First-principles data

- B2Co3Zr (space group P6/mmm, #191), Ga substituting for B, 1/12 substitution: HSE density of states within about 0.4 eV of the Fermi energy 0.264 states/eV per atom
- CoFeGa4Ru2 (space group I4mm, #107): r²SCAN (remark: doubtful) volume 12.9 Å3/atom
- MgScZr(100) surface (space group I4mm, #107), slab thickness = 8.0 Å: r²SCAN surface energy σ 1.51 J/m²
- As2P3Ta5 (space group P-6m2, #187), neutral Ta vacancy (site 3 of 3), calculated in a cell of 30 atoms: HSE density of states within about 0.4 eV of the Fermi energy 0.360 states/eV per atom
- MoSi2-type AlAu2(100) surface, slab thickness = 8.3 Å: GGA-PBEsol surface energy σ 1.40 J/m²
- AlCuNiZr(110) surface (space group F-43m, #216), slab thickness = 6.5 Å: HSE electron work function 4.04 eV
- CdMg2O5Zn2 (space group I-4m2, #119), Au substituting for Mg, 1/10 substitution: GGA-PBEsol total magnetization of the cell 0.994 μB, largest atomic spin magnetic moment 0.186 μB
- Al3InO16W4 (space group P-1, #2): CHGNet 0.3.0 (machine-learned potential) volume 11.2 Å3/atom
- MnS4V (space group P-1, #2): BEEF-vdW density of states within about 0.4 eV of the Fermi energy 0.490 states/eV per atom, near-E_F spin polarization 45.95 %, largest atomic spin magnetic moment 3.000 μB
- Co3Cu3Al8 (space group P-1), neutral Cu vacancy (10-fold site), 28-atom cell, from the pure elements: MACE-MPA-0 (machine-learned potential) defect formation enthalpy ΔH_f 0.84 eV
- Sn2ZrF8 (space group C2/m), Bi substituting for Sn, 1 in 6: GGA-PBEsol (remark: doubtful: it includes the strain energy of another functional's geometry) energy of substitution 1.72 eV
- Hg3SeTe2 (space group Cm, #8): AM05 volume 33.2 Å3/atom
- KCO2H (space group Cmcm), (100) surface, 8.8 Å film: HISS (remark: doubtful: it includes the strain energy of another functional's geometry) surface energy σ 0.28 J/m²
- C6Nb2Sc3Ta(010) surface (space group C2/m, #12), slab thickness = 4.8 Å: r²SCAN mean NN distance 2.172 Å, z_max − z_min of the slab's atomic positions 3.139 Å, shortest interatomic distance d_min 2.129 Å
- AgAl4Ge2La(10-10) surface (space group R-3m, #166), slab thickness = 4.9 Å: r²SCAN density of states within about 0.2 eV of the Fermi energy 0.582 states/eV per atom
- ClEuO3Se (space group Pnma, #62): v2-sregTM density of states within about 0.4 eV of the Fermi energy 0.642 states/eV per atom, near-E_F spin polarization 97.18 %, largest atomic spin magnetic moment 5.946 μB